Calculated properties

According to DFT-HSE06, a neutral Si vacancy (site 2 of 2) in LaThPt4Si4 (C2/m) (30-atom cell) has a mean density of states in a window of roughly ±0.4 eV centred on EF of 0.398 states/eV per atom.